Within HLE17, IrKSe₂ [#166] is found to have a m_e* of 0.43 mₑ.